Calculated properties

[HSE] Al8Si(101) surface (space group I4/mmm), slab thickness = 10.8 Å (remark: doubtful): electronic density of states near the Fermi level (within about 0.2 eV) = 0.332 states/eV per atom
[BEEF-vdW] HfSnS3Te (space group P3m1), Sb substituting for S (site 2 of 3), 1 in 12 (remark: doubtful): electronic density of states near the Fermi level (within about 0.4 eV) = 0.351 states/eV per atom
[r²SCAN] Al3B2P5 (space group Imm2): cell volume per atom = 16.6 Å^3/atom
[r²SCAN] Ti3VAl2C2 (space group P-3m1): ΔEf = -0.77 eV per atom